DFT results

F2 adsorbed on the clean, buckled-dimer Si(100)-p(2×2) surface, coverage 0.85 per nm², reacted: split into 2 × F (on Si), 1 F-F bond opened by HSE06-D3//r2SCAN+rVV10 (remark: the same calculation in r2SCAN+rVV10 missed its lab check) → reactive adsorption energy from the gas (negative if exothermic) -9.51 eV
clean a-InGaZnO4 slab, C atom (in C2H6N; bonded to 3 H and N; one of 2 alike) of the adsorbed product of the step Ta(NMe2)5 → Ta(NMe2)4* + NMe2*, surface coverage 0.86 nm⁻² by r2SCAN ΔSCF on r2SCAN+rVV10 geometries (remark: not checked against measurements; one small patch, and a learned potential made the glass; the product may have lower forms) → core-level C 1s binding-energy shift (relative to C bonded to 3 H and N in gaseous Ta(NMe2)5) 0.43 eV, initial-state part of the C 1s shift (relative to C bonded to 3 H and N in gaseous Ta(NMe2)5) 1.38 eV, final-state (screening) part of the C 1s shift (relative to C bonded to 3 H and N in gaseous Ta(NMe2)5) -0.95 eV
NO on the 0.25 ML hcp-O (2×2) precovered Ru(0001) surface, associative (non-dissociative) adsorption at 0.99 nm⁻² by vdW-DF2 → shortest bond from adsorbate N to surface Ru 1.79 Å
OH-terminated amorphous SiO2 (4.1 OH nm⁻²), reaction [C4H7O2]* + HfCl4 → Cl* + [C4H7O2]HfCl3 at a full inhibitor layer of butanoic acid (bound by nPrCOOH + OH* → C4H7O2* + H2O; 3.4 per nm²), lateral cell area 1.45 nm², under 10 Pa of gas by transition-state theory on r2SCAN+rVV10 (remark: not checked against measurements; one patch of a glass that a learned potential made; the separated products may be too high; the slab has a lower form; with estimated vibrations) → Arrhenius activation energy of desorption of the gaseous product (250 °C) 1.69 eV, log10 of the prefactor of desorption of the gaseous product in s⁻¹ (250 °C) 20.0, log10 of the rate constant of desorption of the gaseous product in s⁻¹ (250 °C) 3.8
a-Si:H with C_H = 10 at.% (simulation cell: H12Si108), reaction Si-Si + H2 → Si-H + H-Si of one molecule with one Si-Si bond, attack on Si bonded to 4 Si at one representative 2.44 Å bond, displacing Si bonded to 4 Si at 99°, 107° and 132° to the breaking bond by rev-vdW-DF2 on r2SCAN+rVV10 geometries (remark: the same calculation in r2SCAN+rVV10 missed its lab check on reaction energies; a learned potential made the glass; some cells of the glass have a lower form) → reaction energy (from the free gas and the empty glass, negative if favourable) 0.78 eV
gas-phase reaction [Bi(OMe)3]2 → 2 Bi(OMe)3 by PBE0-D3(BJ) (remark: not checked against measurements) → dissociation enthalpy at 298 K 79.4 kJ/mol, reaction entropy at 298 K and 1 bar 185 J/(mol K)
5-layer stack of BN in Ab Ba Ab Ba Ab stacking, stacking listed bottom to top, anions in uppercase by LDA (remark: not checked against measurements) → lattice constant (fixed at the lone layer's) 2.489 Å, electrostatic potential step (vacuum above minus below) 0.0 mV, out-of-plane 2D polarization (positive upward) 0.000 pC/m
amorphous oxide with a metal composition of In:Ga:Zn = 2:1:1, O atom (bonded to 2 In and 1 Ga; to 2 In, 1 Ga and 1 Zn without the defect; 3.19 Å from the defect) at an O vacancy holding one H (charge +1; as H on metal; the missing O was bonded to 1 In, 1 Ga and 1 Zn; nearest metals Zn at 1.7 Å, In at 2.1 Å, Ga at 2.5 Å, Ga at 3.0 Å and Zn at 3.6 Å) by r²SCAN (remark: not checked against measurements; a learned potential made the glass; includes a lasting rearrangement of the glass; without the cell's charged background, about 0.2 eV higher per unit of positive charge; with the core hole its sign may differ) → initial-state O 1s binding-energy shift (relative to its element's mean in the defect-free film) 0.22 eV, initial-state O 1s binding-energy shift (relative to the same atom without the defect) -0.07 eV
amorphous Si3N4 (4.3 NH2/nm², 4.3 NH/nm²) after the reaction Mo(cht)(CO)3 → Mo(cht)(CO)2* + CO, reaction Mo(cht)(CO)2* + H2 → Mo(cht)(CO)2(H2) (which leaves the surface), lateral cell area 1.16 nm², under 10 Pa of gas by transition-state theory on r2SCAN+rVV10 (remark: not checked against measurements; its edge-sharing tetrahedra may be unusually reactive; one patch of a glass that a learned potential made; the slab has a lower form) → Arrhenius activation energy of desorption of the gaseous product (250 °C) 0.53 eV, log10 of the prefactor of desorption of the gaseous product in s⁻¹ (250 °C) 17.5, log10 of the rate constant of desorption of the gaseous product in s⁻¹ (250 °C) 12.4
gaseous CrH, name: chromium monohydride by ωB97M-V//ωB97X-D3(BJ) (remark: not checked against measurements) → vertical ionization energy 7.55 eV, adiabatic ionization energy 7.52 eV
stack of SiO2 on the polar faces of 4H-SiC (model 3), interface 1, the Si face, (0001), of 4H-SiC against SiO2 by TASK (remark: one small model of the interface; the same calculation in HSE06 missed its lab check) → valence band offset (VBM of 4H-SiC less that of amorphous SiO2) 2.32 eV, conduction band offset (CBM of amorphous SiO2 less that of 4H-SiC) 3.22 eV
bare W(110) slab, reaction SiMe3(OMe) → SiMe3* + OMe* (SiMe3(OMe) = methoxytrimethylsilane), lateral cell area 1.13 nm², under 10 Pa of gas by transition-state theory on r2SCAN+rVV10 (remark: this method missed its lab check on sticking probabilities; with estimated vibrations) → log10 of the prefactor of the reaction from the adsorbed state in s⁻¹ (250 °C) 10.9, log10 of the rate constant of the reaction from the adsorbed state in s⁻¹ (250 °C) 7.9